Simulation summary

We ran r²SCAN on V2CuC (P63/mmc) and found that its atomic volume is 11 A^3/atom.